- glassy SiAsSe (atomic ratio Si:As:Se = 11.5:34:54.5): HSE06 (remark: a learned potential made the glass) computed energy gap excluding band tails 2.42 eV
- glassy GeSbTeSe (atomic ratio Ge:Sb:Te:Se = 25:24:13.3:37.7): HSE06 (remark: a learned potential made the glass) computed energy gap excluding band tails 1.58 eV
- glassy AsSe (atomic ratio As:Se = 18:82): HSE06 (remark: a learned potential made the glass) computed energy gap excluding band tails 2.20 eV
- amorphous Ge20Si10Te70: HSE06 (remark: a learned potential made the glass) computed energy gap excluding band tails 1.39 eV
- glassy GeSe (atomic ratio Ge:Se = 33:67): r²SCAN+D3 (remark: a learned potential made the glass) computed energy gap excluding band tails 1.67 eV
- glassy GaGeSe (atomic ratio Ga:Ge:Se = 9:37:54): r²SCAN+D3 (remark: a learned potential made the glass) computed energy gap excluding band tails 1.63 eV
- amorphous As24Ge24Se52: r²SCAN+D3 (remark: a learned potential made the glass) computed energy gap excluding band tails 1.65 eV
- glassy GeS (atomic ratio Ge:S = 22:78): HSE06 (remark: a learned potential made the glass) computed energy gap excluding band tails 3.34 eV
- amorphous As27Sb6Te54.9Se12.1: HSE06 (remark: a learned potential made the glass) computed energy gap excluding band tails 1.37 eV
- glassy GeAsSbSe (atomic ratio Ge:As:Sb:Se = 21:10:18:51): HSE06 (remark: a learned potential made the glass) computed energy gap excluding band tails 1.84 eV
- glassy GeSbTe (atomic ratio Ge:Sb:Te = 32:21:47): HSE06 (remark: a learned potential made the glass) computed energy gap excluding band tails 1.22 eV
- glassy GeTe (atomic ratio Ge:Te = 34:66): HSE06 (remark: a learned potential made the glass) computed energy gap excluding band tails 1.21 eV
- amorphous Ge26As24Se50: HSE06 (remark: a learned potential made the glass) computed energy gap excluding band tails 1.94 eV
- glassy GeSiSe (atomic ratio Ge:Si:Se = 38:19:43): HSE06 (remark: a learned potential made the glass) computed energy gap excluding band tails 1.82 eV
- glassy AsSeS (atomic ratio As:Se:S = 40:45:15): HSE06 (remark: a learned potential made the glass) computed energy gap excluding band tails 2.28 eV
- amorphous As27Ge18Si13Te34.4Se7.6: HSE06 (remark: a learned potential made the glass) computed energy gap excluding band tails 1.51 eV